Simulation summary

At the LAK on r2SCAN geometries level, a Zn atom (bonded to 4 O at 1.89 to 2.06 Å) (the lower in coupling of 2 such) in amorphous InGaZnO4 (quenched sample no. 4, free of defects) (remark: such values missed their lab check; a learned potential made the glass) shows a quadrupole coupling C_Q of ⁶⁷Zn of -25.6 MHz.